compound	system	functional	remark	result
non-crystalline In-Zn oxide of metal composition In:Zn = 1:1	metal atom (of those within 4 Å) whose 1s level changes most at interstitial H (charge +1)	r2SCAN ΔSCF	not checked against measurements; a learned potential made the glass; without the cell's charged background, about 0.2 eV higher per unit of positive charge; most sites include a lasting rearrangement of the glass	average In 3d binding energy shift for 8 sites occupied by In, with respect to the In average in the defect-free film 0.16 eV; lowest shift in In 3d core-electron binding energy (ΔCEBE) among 8 indium sites, measured from the indium mean in the defect-free film 0.01 eV; XPS binding-energy shift of In 3d from the indium average in the defect-free film (highest value among 8 sites where the probed atom is In) 0.40 eV; mean In 3d core-level binding-energy shift over the 4 sites bonded to 5 O (relative to the In mean in the defect-free film) 0.17 eV; mean In 3d core-level binding-energy shift over the 4 sites bonded to 6 O (relative to the In mean in the defect-free film) 0.15 eV
amorphous InGaZnO4 of low density (5.53 g/cm³)	In atom (with a share of the trapped electrons; neighbours O at 2.18, 2.20, 2.22 and 2.25 Å; nearest metal In at 2.80 Å; 2.76 Å from the defect) at interstitial H (charge -1; as a hydroxyl; nearest metals Ga at 2.4 Å, In at 2.6 Å, In at 2.8 Å, Ga at 2.8 Å and In at 2.8 Å)	LAK ΔSCF on r2SCAN geometries	not checked against measurements; a learned potential made the glass; the structure isn't a minimum in HSE06; metals trap two of the electrons, and in HSE06 such forms are almost never as stable as charge +1; includes a lasting rearrangement of the glass; without the cell's charged background, about 0.2 eV higher per unit of positive charge	In 3d core-level shift (CLS) from the mean In binding energy in the pristine film 0.06 eV
a-InGaZnO (In:Ga:Zn = 1:3:2)	In atom (neighbours O at 2.09, 2.11, 2.16, 2.16, 2.24 and 2.32 Å; nearest metal Ga at 2.91 Å), sample 3, generated by quenching, no defect introduced	LAK ΔSCF on r2SCAN geometries	not checked against measurements; a learned potential made the glass	In 3d core-level shift (CLS) from the mean In binding energy in the pristine film -0.23 eV
a-InGaZnO (In:Ga:Zn = 2:1:1)	In atom (with a share of the trapped electrons; neighbours O at 2.16, 2.16, 2.24 and 2.48 Å; nearest metal In at 2.73 Å; 2.77 Å from the defect) at interstitial H (charge -1; as a hydroxyl; nearest metals In at 2.7 Å, In at 2.8 Å, In at 2.9 Å, Ga at 2.9 Å and Ga at 2.9 Å)	HSE06 ΔSCF on r2SCAN geometries	not checked against measurements; a learned potential made the glass; metals trap two of the electrons, and in HSE06 such forms are almost never as stable as charge +1; includes a lasting rearrangement of the glass; without the cell's charged background, about 0.2 eV higher per unit of positive charge	In 3d core-level shift (CLS) from the mean In binding energy in the pristine film -0.04 eV
a-InGaZnO (In:Ga:Zn = 3:1:2)	In atom (with a share of the trapped electrons; neighbours O at 2.15, 2.21, 2.21 and 2.25 Å; nearest metal In at 3.01 Å; 1.31 Å from the defect) at an O vacancy (charge 0; the missing O was bonded to 3 In; nearest metals In at 1.3 Å, In at 1.9 Å, In at 2.6 Å, In at 3.6 Å and Zn at 3.8 Å)	LAK ΔSCF on r2SCAN geometries	not checked against measurements; a learned potential made the glass	In 3d core-level shift (CLS) from the mean In binding energy in the pristine film -0.26 eV
non-crystalline In-Ga oxide of metal composition In:Ga = 2:1	In atom (neighbours O at 2.10, 2.21, 2.22, 2.22 and 2.33 Å; H at 1.88 Å; nearest metal Ga at 3.04 Å; 1.88 Å from the defect) at an O vacancy holding two H (charge 0; as two H on metals; the missing O was bonded to 3 In and 1 Ga; nearest metals Ga at 1.9 Å, In at 2.2 Å, In at 2.3 Å, In at 2.5 Å and In at 3.4 Å)	LAK ΔSCF on r2SCAN geometries	not checked against measurements; a learned potential made the glass	In 3d core-level shift (CLS) from the mean In binding energy in the pristine film 0.42 eV
a-InGaZnO (In:Ga:Zn = 2:1:2)	In atom (neighbours O at 2.16, 2.16, 2.16, 2.18, 2.27 and 2.38 Å; nearest metal Ga at 2.97 Å; 2.6 Å from the defect) at interstitial H (charge +1; as a hydroxyl; nearest metals In at 2.6 Å, In at 2.7 Å, Zn at 2.7 Å, Zn at 2.8 Å and Zn at 3.0 Å)	HSE06 ΔSCF on r2SCAN geometries	not checked against measurements; a learned potential made the glass; without the cell's charged background, about 0.2 eV higher per unit of positive charge	In 3d core-level shift (CLS) from the mean In binding energy in the pristine film 0.25 eV
amorphous In-Ga-Zn oxide (In:Ga:Zn = 5:1:6)	In atom (with a share of the trapped electrons; neighbours O at 2.10, 2.10 and 2.13 Å; nearest metal Ga at 2.59 Å; 1.78 Å from the defect) at an O vacancy (charge 0; the missing O was bonded to 2 In and 1 Ga; nearest metals Ga at 1.5 Å, In at 1.8 Å, Zn at 3.2 Å, In at 3.3 Å and Zn at 3.4 Å)	LAK ΔSCF on r2SCAN geometries	not checked against measurements; a learned potential made the glass; includes a lasting rearrangement of the glass	In 3d core-level shift (CLS) from the mean In binding energy in the pristine film -0.58 eV
a-InGaZnO (In:Ga:Zn = 1:1:2)	In atom (with a share of the trapped electrons; neighbours O at 2.14, 2.20, 2.31 and 2.34 Å; nearest metal Zn at 2.75 Å; 1.69 Å from the defect) at an O vacancy holding one H (charge -1; as H on metal; the missing O was bonded to 2 In and 2 Zn; nearest metals In at 1.7 Å, Zn at 1.9 Å, Zn at 2.0 Å, Zn at 2.6 Å and Zn at 3.3 Å)	HSE06 ΔSCF on r2SCAN geometries	not checked against measurements; a learned potential made the glass; it may ionize in a larger cell; metals trap two of the electrons, and in HSE06 such forms are almost never as stable as charge +1; includes a lasting rearrangement of the glass; without the cell's charged background, about 0.2 eV higher per unit of positive charge	In 3d core-level shift (CLS) from the mean In binding energy in the pristine film -0.27 eV
non-crystalline In-Zn oxide of metal composition In:Zn = 1:3	In atom (with a share of the trapped electrons; neighbours O at 2.08, 2.12, 2.22 and 2.33 Å; nearest metal In at 2.79 Å; 2.96 Å from the defect) at interstitial H (charge -1; as a hydroxyl; nearest metals Zn at 2.4 Å, Zn at 2.5 Å, Zn at 2.6 Å, Zn at 2.6 Å and Zn at 2.7 Å)	LAK ΔSCF on r2SCAN geometries	not checked against measurements; a learned potential made the glass; it may ionize in a larger cell; metals trap two of the electrons, and in HSE06 such forms are almost never as stable as charge +1; without the cell's charged background, about 0.2 eV higher per unit of positive charge	In 3d core-level shift (CLS) from the mean In binding energy in the pristine film -0.28 eV
non-crystalline In-Ga oxide of metal composition In:Ga = 1:1	In atom (with a share of the trapped electrons; neighbours O at 2.12, 2.34, 2.34, 2.40 and 2.43 Å; nearest metal In at 2.93 Å; 4.24 Å from the defect) at interstitial H (charge -1; as a hydroxyl; nearest metals Ga at 2.5 Å, In at 2.6 Å, Ga at 2.8 Å, In at 3.2 Å and In at 3.3 Å)	LAK ΔSCF on r2SCAN geometries	not checked against measurements; a learned potential made the glass; metals trap two of the electrons, and in HSE06 such forms are almost never as stable as charge +1; without the cell's charged background, about 0.2 eV higher per unit of positive charge	In 3d core-level shift (CLS) from the mean In binding energy in the pristine film -0.32 eV
a-InGaZnO (In:Ga:Zn = 10:1:1)	In atom (neighbours O at 2.12, 2.13, 2.15, 2.18, 2.29 and 2.31 Å; nearest metal In at 3.11 Å; 2.67 Å from the defect) at interstitial H (charge +1; as a hydroxyl; nearest metals In at 2.6 Å, In at 2.7 Å, In at 2.8 Å, Ga at 3.0 Å and In at 3.2 Å)	LAK ΔSCF on r2SCAN geometries	not checked against measurements; a learned potential made the glass; without the cell's charged background, about 0.2 eV higher per unit of positive charge	In 3d core-level shift (CLS) from the mean In binding energy in the pristine film -0.03 eV
In2O3 in the amorphous state	In atom (with a share of the trapped electrons; neighbours O at 2.12, 2.17, 2.23 and 2.30 Å; nearest metal In at 3.02 Å; 2.59 Å from the defect) at interstitial H (charge -1; as a hydroxyl; nearest metals In at 2.6 Å, In at 2.7 Å, In at 2.7 Å, In at 2.8 Å and In at 2.9 Å)	r2SCAN ΔSCF	not checked against measurements; a learned potential made the glass; it may ionize in a larger cell; metals trap two of the electrons, and in HSE06 such forms are almost never as stable as charge +1; without the cell's charged background, about 0.2 eV higher per unit of positive charge	In 3d core-level shift (CLS) from the mean In binding energy in the pristine film -0.47 eV
amorphous Al2O3 on amorphous In3GaZn2O8	In atom (bonded to 5 O at 2.06 to 2.38 Å; 3.8 Å from the defect's centre; 5.0 Å into the amorphous In3GaZn2O8 from the interface) at an O vacancy with added 2 H (charge +4; 2.0 Å into the amorphous In3GaZn2O8 from the interface) in a stack	PBEsol ΔSCF on HSE06 geometries	atoms' shifts narrowly missed their lab check; one small model of the interface; includes a wider rearrangement of the stack; the passivant doesn't stay bonded at the defect; a final state kept from drawing electrons into an empty level	In 3d core-level shift relative to the same atom in the defect-free structure 1.23 eV; ΔE_B^initial(In 3d) vs. the same atom without the defect 1.29 eV; final-state contribution to the In 3d core-level shift relative to the same atom without the defect -0.06 eV
a-InGaZnO (In:Ga:Zn = 4:2:3)	In atom (neighbours O at 2.05, 2.06, 2.16, 2.25, 2.37 and 2.51 Å; nearest metal Zn at 3.24 Å; 2.63 Å from the defect) at interstitial H (charge +1; as a hydroxyl; nearest metals Ga at 2.5 Å, In at 2.5 Å, In at 2.6 Å, Ga at 2.7 Å and In at 2.8 Å)	LAK ΔSCF on r2SCAN geometries	not checked against measurements; a learned potential made the glass; without the cell's charged background, about 0.2 eV higher per unit of positive charge	In 3d core-level shift (CLS) from the mean In binding energy in the pristine film 0.34 eV
HfO2/In-terminated InAs(001)	In atom (bonded to 3 O at 2.18 to 2.21 Å and 2 As at 2.69 to 2.76 Å; 0.3 Å into the InAs from the interface) in a stack	HSE06 ΔSCF	atoms' shifts narrowly missed their lab check; one small model of the interface	ΔBE(In 3d) vs. the InAs interior mean 0.06 eV
a-InGaZnO (In:Ga:Zn = 3:1:1)	In atom (neighbours O at 2.07, 2.10, 2.14, 2.18, 2.19 and 2.29 Å; nearest metal Ga at 3.06 Å), sample 1, generated by quenching, no defect introduced	HSE06 ΔSCF on r2SCAN geometries	not checked against measurements; a learned potential made the glass	In 3d core-level shift (CLS) from the mean In binding energy in the pristine film -0.37 eV
a-InGaZnO (In:Ga:Zn = 1:3:6)	In atom (neighbours O at 2.07, 2.14, 2.14, 2.18 and 2.22 Å; nearest metal Zn at 3.04 Å), sample 3, generated by quenching, no defect introduced	r2SCAN ΔSCF	not checked against measurements; a learned potential made the glass	In 3d core-level shift (CLS) from the mean In binding energy in the pristine film 0.16 eV
amorphous In-Ga oxide (In:Ga = 3:1)	In atom (neighbours O at 2.05, 2.15, 2.19, 2.19, 2.35 and 2.64 Å; nearest metal Ga at 3.04 Å; 3.16 Å from the defect) at interstitial H (charge +1; as a hydroxyl; nearest metals In at 2.5 Å, In at 2.7 Å, In at 2.7 Å, Ga at 2.8 Å and Ga at 2.9 Å)	LAK ΔSCF on r2SCAN geometries	not checked against measurements; a learned potential made the glass; includes a lasting rearrangement of the glass; without the cell's charged background, about 0.2 eV higher per unit of positive charge	In 3d core-level shift (CLS) from the mean In binding energy in the pristine film 0.13 eV
amorphous Al2O3 on amorphous InGaZnO4	In atom (bonded to 6 O at 2.06 to 2.33 Å; 3.5 Å from the defect's centre; 4.3 Å into the amorphous InGaZnO4 from the interface) at a Ga vacancy with added 2 H (charge +1; 2.0 Å into the amorphous InGaZnO4 from the interface) in a stack	HSE06 ΔSCF	atoms' shifts narrowly missed their lab check; one small model of the interface; includes a wider rearrangement of the stack; a lower structure may be missing	In 3d binding energy shift relative to the average inside the defect-free amorphous InGaZnO4 -0.05 eV
a-InGaZnO (In:Ga:Zn = 1:2:1)	In atom (with a share of the trapped electrons; neighbours O at 2.12, 2.12, 2.17 and 2.31 Å; nearest metal Ga at 2.56 Å; 1.72 Å from the defect) at an O vacancy (charge 0; the missing O was bonded to 1 In, 2 Ga and 1 Zn; nearest metals Ga at 1.6 Å, In at 1.7 Å, Ga at 2.1 Å, Zn at 2.5 Å and Zn at 3.6 Å)	LAK ΔSCF on r2SCAN geometries	not checked against measurements; a learned potential made the glass	In 3d core-level shift (CLS) from the mean In binding energy in the pristine film -0.77 eV
CuAu-type InGaAs2	As_In, In and Ga in alternate (001) planes (the real alloy is mostly random), charge +2, atom: In with 4 As at 2.61 to 2.68 Å, 4.2 Å from the defect	PBEsol ΔSCF on r2SCAN geometries	such values missed their lab check, which had only other elements; one k-point can split like atoms by about 0.3 eV	In 3d core-level shift (CLS) referenced to the ideal bulk crystal 0.43 eV
a-InGaZnO (In:Ga:Zn = 4:1:1)	In atom (with a share of the trapped electrons; neighbours O at 2.12, 2.14, 2.20 and 2.63 Å; nearest metal In at 2.69 Å; 2.9 Å from the defect) at interstitial H (charge -1; as a hydroxyl; nearest metals In at 2.4 Å, In at 2.4 Å, In at 2.5 Å, In at 2.9 Å and Ga at 3.0 Å)	HSE06 ΔSCF on r2SCAN geometries	not checked against measurements; a learned potential made the glass; metals trap two of the electrons, and in HSE06 such forms are almost never as stable as charge +1; includes a lasting rearrangement of the glass; without the cell's charged background, about 0.2 eV higher per unit of positive charge	In 3d core-level shift (CLS) from the mean In binding energy in the pristine film 0.16 eV
amorphous In-Ga-Zn oxide (In:Ga:Zn = 2:2:1)	In atom (with a share of the trapped electrons; neighbours O at 2.14, 2.17 and 2.20 Å; nearest metal Ga at 2.71 Å; 5.78 Å from the defect) at interstitial H (charge -1; as a hydroxyl; nearest metals Zn at 2.5 Å, In at 2.7 Å, Zn at 2.7 Å, In at 3.0 Å and Ga at 3.1 Å)	LAK ΔSCF on r2SCAN geometries	not checked against measurements; a learned potential made the glass; metals trap two of the electrons, and in HSE06 such forms are almost never as stable as charge +1; without the cell's charged background, about 0.2 eV higher per unit of positive charge	In 3d core-level shift (CLS) from the mean In binding energy in the pristine film -0.14 eV